First-principles data

Calculations on Cd3Na2Te4 (P-43m) (under 0.5 GPa pressure) with rSCAN yield a volume of 34.0 Å³ per atom.
With MACE-MPA-0 (machine-learned potential), we obtain for a two-dimensional crystal of Ga2AlSb3Te9 a formation energy of -0.20 eV per atom.
With GGA-PBE, we obtain for CuRbTe (P4/nmm) (biaxially strained by +1% in the (001) plane) a lowest optical phonon at the zone centre (negative if imaginary) of -28.68 cm⁻¹.
With GGA-PBE, we obtain for Al2GaN3 (Pm) (ε_[010] = -0.5%, uniaxial) a lattice constant a of 5.455 Å, a lattice constant b of 3.133 Å, a lattice constant c of 7.712 Å, a density of 4.175 g/cm³, a mean distance to the nearest neighbour of 1.911 Å and a shortest distance from N to its first shell of neighbours of 1.898 Å.
Calculations on K2NiF4-type PbBa2O4 with HSE06@PBE yield a calculated smallest direct gap of 3.112 eV.
With DFT-LDA, we obtain for ZnSiN2 (R3m) (biaxially strained by +1.6% in the (0001) plane) a lowest optical phonon at the zone centre (negative if imaginary) of 169.6 cm⁻¹.
Calculations on Al2TeO6 (P-421m) with PBEsol+D3 (remark: doubtful: it includes the strain energy of another functional's geometry) yield a formation energy of -2.11 eV per atom.
With GGA-PBE, we obtain for V4TaHfN6 (P3m1) (biaxially strained by -2.4% in the (10-10) plane) a density of states within about 0.4 eV of the Fermi level of 0.638 states/eV per atom.
With HSE06@PBE, we obtain for Na3TaNb2O9 (Cm) a calculated smallest direct gap of 4.375 eV.
Calculations on ordered Cd0.5Hg0.5S (P3m1) (biaxially strained by -1.2% in the (10-10) plane) with Stillinger-Weber (force field) (remark: without LO-TO splitting) yield a highest zone-center phonon of 375 cm⁻¹.
Calculations on antiperovskite Sr3SnO (Pm-3m) with PET-MAD-S 1.6 (machine-learned potential) yield a volume of 27.4 Å³ per atom.
With SevenNet-0+D3(BJ) (machine-learned potential), we obtain for ordered Mg0.5Zn0.5SiO3 (R3) a volume of 9.0 Å³ per atom.
Calculations on Sn6Cu2Ag3Co (P-3m1) (ε_[11-20] = +1%, uniaxial) with PET-OMat-S (machine-learned potential) yield a volume of 21.2 Å³ per atom.
With r2SCAN+rVV10, we obtain for W3NbSe8 (P-6m2) (biaxially strained by +2% in the (0001) plane) a lowest optical phonon at the zone centre (negative if imaginary) of 14.32 cm⁻¹.
Calculations on InBNAs (P3m1) (under 1 GPa pressure) with rev-vdW-DF2 yield a lattice constant a of 2.963 Å, a lattice constant c of 15.37 Å, a density of 6.097 g/cm³, a mean distance to the nearest neighbour of 2.112 Å, a shortest distance from As to its first shell of neighbours of 1.993 Å and a longest distance from As to its first shell of neighbours of 2.072 Å.
Calculations on Ge2SiC (P-4m2) (+2% biaxial strain in (001), no Poisson relaxation) with PET-MAD-S 1.6 (machine-learned potential) yield an energy relative to the unstrained cell of 9.580 meV/atom and a mean in-plane stress, positive in tension of 4.492 GPa.